Calculations on Zr₅GaSn₂ (C2/c, monoclinic) with r²SCAN yield a density of states within about 0.4 eV of the Fermi energy of 0.884 states/eV per atom.